Co4 Rh1 Ti1 [F-43m] by r2SCAN meta-GGA -> mean Bader charge on titanium atoms 1.48 e, mean Bader charge on cobalt atoms -0.19 e, mean Bader charge on rhodium atoms -0.70 e
F6 Ga1 Mo1 [R-3] by r2SCAN+U -> mean Bader charge on gallium atoms 2.24 e, mean Bader charge on molybdenum atoms 2.24 e, mean Bader charge on fluorine atoms -0.75 e
Rh4 Sc5 Zn1 [P4/mmm] by r2SCAN meta-GGA -> mean Bader charge on scandium atoms 1.55 e, mean Bader charge on rhodium atoms -1.65 e, mean Bader charge on zinc atoms -1.18 e
Sc3CuAu2Zn3 [P-62m] by r2SCAN meta-GGA -> mean Bader charge on scandium atoms 1.63 e, mean Bader charge on copper atoms -0.80 e, mean Bader charge on gold atoms -1.75 e, mean Bader charge on zinc atoms -0.20 e
In2 N1 Rh6 [Fm-3m] by r2SCAN meta-GGA -> mean Bader charge on rhodium atoms -0.13 e, mean Bader charge on indium atoms 0.84 e, mean Bader charge on nitrogen atoms -0.92 e
Co4 Mg1 O28 P8 [P1] by r2SCAN+U -> mean Bader charge on magnesium atoms 1.80 e, mean Bader charge on cobalt atoms 1.87 e, mean Bader charge on phosphorus atoms 3.88 e, mean Bader charge on oxygen atoms -1.44 e
Ag2 Ca3 La1 [Pmc2_1] by r2SCAN meta-GGA -> mean Bader charge on calcium atoms 1.22 e, mean Bader charge on lanthanum atoms 0.95 e, mean Bader charge on silver atoms -2.31 e
HfZr3Se6 [C2/m] by r2SCAN meta-GGA -> mean Bader charge on hafnium atoms 1.90 e, mean Bader charge on zirconium atoms 1.80 e, mean Bader charge on selenium atoms -1.22 e
Th3P4-type U3Sb4 by r2SCAN+rVV10 -> mean Bader charge on uranium atoms 1.45 e, mean Bader charge on antimony atoms -1.08 e
HfMo2Al2 [P4/mbm] by r2SCAN meta-GGA -> mean Bader charge on hafnium atoms 1.25 e, mean Bader charge on molybdenum atoms -1.24 e
NiRuTeO6 [P-31c] by r2SCAN+U -> mean Bader charge on nickel atoms 1.44 e, mean Bader charge on ruthenium atoms 1.90 e, mean Bader charge on tellurium atoms 3.28 e, mean Bader charge on oxygen atoms -1.10 e
CaNiIn2 [Cmcm] by r2SCAN meta-GGA -> mean Bader charge on calcium atoms 1.36 e, mean Bader charge on nickel atoms -0.80 e, mean Bader charge on indium atoms -0.28 e